Simulation summary

harmonic transition-state theory on rev-vdW-DF2 gives the reaction MoO2(NH2)Cl2* → MoO2(NH)Cl2* + H* on Mo/N-terminated β-Mo2N(001) (remark: this method missed its lab check on barriers) a log10 of the forward rate constant in s⁻¹ (200 °C) of -1.9, a log10 of the forward rate constant in s⁻¹ (300 °C) of 0.9, a log10 of the forward rate constant in s⁻¹ (400 °C) of 2.8 and a log10 of the backward rate constant in s⁻¹ (300 °C, per site at unit coverages) of 2.7.

HSE06 on r2SCAN geometries gives an O atom (of a hydroxyl; neighbours Zn at 1.97 Å (which has 4 O), Zn at 2.01 Å (5 O), Zn at 2.05 Å (4 O); H at 0.980 Å; 0.98 Å from the defect) at interstitial H (charge +1; as a hydroxyl; nearest metals Zn at 2.3 Å, Zn at 2.4 Å, Ga at 2.5 Å, Zn at 2.5 Å and Zn at 2.6 Å) in amorphous Ga-Zn oxide (Ga:Zn = 1:2) (remark: such values missed their lab check; a learned potential made the glass) a quadrupole coupling C_Q of ¹⁷O of -5.04 MHz and a field-gradient asymmetry η of 0.15.

DFT (PBEsol) predicts that Al-doped polar orthorhombic (Pca2_1) HfO2 with Al on 6.25% of cation sites, compensating vacancies on 1.56% and uncompensated vacancies on 1.56% of the O sites (at zero stress, single quasirandom Hf30Al2O62 supercell without domain walls, tensor axes: 1 long axis, 3 along P (P = 0 in fluorite)) (remark: not checked against measurements) has a piezoelectric constant e33 of -1.35 C/m², a piezoelectric constant e31 of -1.71 C/m², a piezoelectric constant e32 of -1.31 C/m², a piezoelectric constant e15 of -0.39 C/m² and a piezoelectric constant e24 of 0.78 C/m².

HSE06 ΔSCF on r2SCAN geometries gives a Zn atom (with a share of the trapped electrons; neighbours O at 1.90, 1.97 and 2.48 Å; nearest metal Zn at 2.68 Å; 1.4 Å from the defect) at an O vacancy (charge 0; the missing O was bonded to 1 In and 2 Zn; nearest metals Zn at 1.4 Å, In at 1.7 Å, Zn at 1.8 Å, In at 3.2 Å and Zn at 3.5 Å) in amorphous InGaZnO4 quenched at 270 K/ps (remark: not checked against measurements; a learned potential made the glass; the structure isn't a minimum in HSE06) a core-level Zn 2p binding-energy shift (relative to its element's mean in the defect-free film) of 0.46 eV.

ωB97M-V/SMD//B3LYP-D4 predicts that the intermediate in the aqueous cleavage of the Si-Ge bond of SiH2(GeH3)-GeH3 (a cluster model of SiGe) by water (helped by NH3) (3 further explicit waters, etchant at 1 mol/L, direct path with no adduct; at this point: with the bond broken and a new group on the center) has an intrinsic atomic orbital charge on the central Si of 0.88 e, an intrinsic atomic orbital charge on the leaving Ge of -0.37 e and a Si-O Wiberg bond order (new bond) of 0.74.

ωB97X-D3(BJ) gives gaseous As(NH2)3⁺ (doublet, cation of: triaminoarsine) a As-N distance (center to ligand) of 1.783 Å and a N-As-N angle of 104 degrees.

HISS predicts that a phosphorus atom occupying an oxygen lattice site in monoclinic HfO2 (O site with 4 Hf ligands, mean bond length 2.20 Å, net spin moment 0 μB when the charge is +3 and 1 μB when it is +2, metastable geometry at charge +2) (remark: it has rearranged away from the named sites; one charge is never the lowest (negative U); from an extrapolated curve; such barriers missed their lab check, and real ones can be far lower) has a classical capture barrier from the configuration-coordinate curves (electron capture at charge +3) of 0.03 eV.

r2SCAN-D4//ωB97X-D3(BJ) predicts that the gas-phase ion-pair formation e⁻ + GaMe → Ga⁺ + CH3⁻ + e⁻ (remark: not checked against measurements) has a thermochemical threshold energy at 0 K of 8.79 eV.

DFT (r2SCAN) gives an O atom (bonded to 2 In and 1 Ga; 3.88 Å from the defect) at interstitial H (charge -1; as a hydroxyl; nearest metals Ga at 2.4 Å, Ga at 2.4 Å, Ga at 2.5 Å, In at 2.7 Å and In at 2.9 Å) in amorphous indium gallium zinc oxide with an atomic ratio of In:Ga:Zn = 1:4:1 (remark: such values missed their lab check; a learned potential made the glass; metals trap two of the electrons, and in HSE06 such forms are almost never as stable as charge +1; includes a lasting rearrangement of the glass; the sign means little, as η is near 1) a quadrupole coupling C_Q of ¹⁷O of -5.24 MHz and a field-gradient asymmetry η of 0.90.

r2SCAN+rVV10//rev-vdW-DF2 gives *CF2 → *CF + *F over W(110) (remark: the same calculation in rev-vdW-DF2 missed its lab check; no saddle, as the path falls straight to the products) an energy of the proposed path's top above the adsorbed reactant of 0.11 eV.

HSE06-D3(BJ)//r2SCAN+rVV10 predicts that the reaction O-[C4H12NSi]* + WF6 → O-WF5* + [C4H12NSi]F at a full inhibitor layer of bis(dimethylamino)dimethylsilane (bound by SiMe2(NMe2)2 + H* → SiC4H12N* + C2H7N; 1.8 per nm²), less one molecule per cell, on a-Al2O3 (7.2 OH/nm²) (1.11 nm² surface unit cell) (remark: not checked against measurements; one patch of a glass that a learned potential made; other bonds change too; the slab has a lower form) has a reaction energy (from the separated reactants to the adsorbed products) of -1.34 eV and a reaction energy (from the separated reactants to the separated products) of -0.66 eV.

hybrid DFT (HSE06) predicts that Gd/F co-substituted polar orthorhombic ZrO2, Gd at 12.5% of the cation sublattice and F at 6.25% of the anion sublattice (stress-free, Zr28Gd4O60F4 SQS supercell, one configuration) (remark: not checked against measurements) has a Hill bulk modulus of 196 GPa and a Hill shear modulus of 96 GPa.